DFT results

At the HSE06@PBE level, a sheet of HfZr2S6 (+1.5% uniaxial strain in its plane, at right angles to a shortest lattice vector) shows a calculated direct band gap of 2.266 eV.